Computed values

Rb2KAu3Sb2 (R-3m) by HSE => theoretical smallest direct band-gap energy E<sub>g</sub>,dir 1.71 eV